| Crystal | Space group | Functional | Largest local moment [μ_B] | μ_0M_s [T] | Energy of the lowest non-ferromagnetic order relative to the ferromagnetic state [meV per magnetic atom] |
|---|---|---|---|---|---|
| Li2CoO3 | No. 36 | r2SCAN+U | 2.91 | 0.00 | -195.7 |